Simulation summary

According to r2SCAN+rVV10, rhombohedral Rb4Np3SbTe8 (R-3m) has a minimum Sb–Te interatomic distance of 3.12 angstrom, a minimum Np–Te interatomic distance of 3.17 angstrom and a minimum Rb–Te interatomic distance of 3.62 angstrom. At the r2SCAN meta-GGA level, hexagonal K2HfH6 (P-62m) shows a minimum Hf–H interatomic distance of 1.95 angstrom and a minimum K–H interatomic distance of 2.64 angstrom. At the r2SCAN meta-GGA level, TaPd15Sn4 (P4/mmm) shows a shortest Pd–Pd bond length of 2.74 angstrom, a minimum Ta–Pd interatomic distance of 2.74 angstrom and a minimum Pd–Sn interatomic distance of 2.78 angstrom. At the r2SCAN meta-GGA level, monoclinic Au3PoO6 (C2/m) shows a minimum Au–O interatomic distance of 2.00 angstrom and a minimum Po–O interatomic distance of 2.23 angstrom. At the r2SCAN+U level, monoclinic Tl2InNpBr8 (P2/m) shows a minimum In–Br interatomic distance of 2.57 angstrom, a minimum Np–Br interatomic distance of 2.89 angstrom and a minimum Tl–Br interatomic distance of 3.20 angstrom. At the r2SCAN+U+rVV10 level, monoclinic CsTl2MnI8 (P2/m) shows a minimum Mn–I interatomic distance of 2.84 angstrom, a shortest I–I bond length of 3.31 angstrom, a minimum Tl–I interatomic distance of 3.48 angstrom and a minimum Cs–I interatomic distance of 3.81 angstrom. According to r2SCAN meta-GGA, monoclinic Cu6Zn2Ga (C2/m) has a minimum Cu–Zn interatomic distance of 2.48 angstrom and a minimum Cu–Ga interatomic distance of 2.55 angstrom. According to r2SCAN+rVV10, triclinic C13H13Cl4N2OSb (P-1) has a minimum Sb–Cl interatomic distance of 2.43 angstrom. According to r2SCAN+rVV10, rhombohedral Cs6OBr3 (R-3c) has a minimum Cs–O interatomic distance of 2.86 angstrom and a minimum Cs–Br interatomic distance of 3.64 angstrom. According to r2SCAN meta-GGA, tetragonal AcAu2In2 (I4/mmm) has a shortest Au–Au bond length of 2.76 angstrom, a minimum Au–In interatomic distance of 2.84 angstrom and a minimum Ac–Au interatomic distance of 3.45 angstrom. According to r2SCAN+rVV10, C11H15Cl2NO2 (P21) has a minimum H–O interatomic distance of 1.00 angstrom, a minimum H–N interatomic distance of 1.02 angstrom, a minimum C–H interatomic distance of 1.08 angstrom, a minimum C–O interatomic distance of 1.22 angstrom, a shortest C–C bond length of 1.39 angstrom and a minimum C–Cl interatomic distance of 1.74 angstrom. According to r2SCAN meta-GGA, hexagonal Rh6Sn4B (P63/mmc) has a minimum Rh–B interatomic distance of 2.08 angstrom and a minimum Rh–Sn interatomic distance of 2.69 angstrom.